DFT results

1. α-cristobalite SiO₂(101) surface with 4.9 single silanol groups per nm², band of the O-H stretch of OH bonded to Hf (the 3rd highest in wavenumber of 3 such; one mode per cell) at the reacting site before the step Hf-O-H* + SiCl4 → Hf-O-SiCl3* + HCl (earlier: HfCl4 binds at O-H and loses Cl as HCl, then H2O replaces the grafted group's Cl with OH, releasing HCl (three times)), A_cell = 1.6 nm²: PBEsol (remark: not checked against measurements) IR intensity per cell with the field normal to the surface 23 km/mol
2. pristine Si(001)(2×1), band of the umbrella of CH3 bonded to Si (one mode per cell) at the reacting site after the step SiH3CH3(g) → SiH2CH3* + H* (at the two atoms of one dimer (bare Si and bare Ge)), A_cell = 2.4 nm²: rev-vdW-DF2 (remark: not checked against measurements; the product may have lower forms) IR intensity per cell with the field normal to the surface 0.2 km/mol
3. β-Si3N4(0001) with 6.0 NH2 and 6.0 NH per nm², band of the C-O stretch of CO bonded to Mo (the higher in wavenumber of 2 such; one mode per cell) at the reacting site after the step Mo(CO)6 → Mo(CO)5* + CO, 1.5 nm² cell: r2SCAN+rVV10 (remark: not checked against measurements; the product may have lower forms) IR intensity per cell with the field normal to the surface 100 km/mol
4. hydroxyl-terminated monoclinic HfO₂(-111) with 2.3 terminal and 2.3 bridged OH per nm², band of the skeletal bend at Hf bonded to seven O (mixed with the symmetric Hf-O stretch of OH bonded to two Hf; skeletal bend at Hf bonded to two Cl and four O; 2 modes per cell) at the reacting site after the step O-HfCl3* + H2O → O-HfCl2(OH)* + HCl (earlier: HfCl4 binds at O-H and loses Cl as HCl), A_cell = 1.3 nm²: r2SCAN+rVV10 (remark: not checked against measurements; the product may have lower forms; less sure, as it couples to atoms that were held) IR intensity per cell with the field normal to the surface 15 km/mol
5. α-Al₂O₃(0001) (hydroxylated, bridging OH: 15.3 nm⁻²), band of the O-H stretch of hydrogen-bonded OH bonded to two Al (the highest in wavenumber of 3 such; one mode per cell) at the reacting site after the step O-H* + MoF6 → O-MoF5* + HF, A_cell = 1.4 nm²: PBEsol (remark: not checked against measurements; the product may have lower forms) IR intensity per cell with the field normal to the surface 87 km/mol